Calculated properties

Within LDA, a 2D slab of Sn₂HfSSe₅ in #8 (1 layer) is found to have an electron affinity of 5.8 eV.
orthorhombic MgSiN₂ (100) (7.9 Å film) was studied in PBEsol, where its electron affinity equals 2.7 eV.